DFT results

the reaction Ru(C6H6)(chd)* → Ru(cyclo[CH2CHCHCHCHCH])(C6H6)* + H* on Ru(10-15) precovered with 5.9 CO per nm² (1.69 nm² cell, chd: 1,3-cyclohexadiene) was studied in optB88-vdW//rev-vdW-DF2 (remark: the same calculation in rev-vdW-DF2 missed its lab check on clean surfaces' barriers; the clean surface's value is doubtful), where its difference in gas-referenced transition-state energy between the covered and clean surfaces (covered − clean) equals 0.11 eV.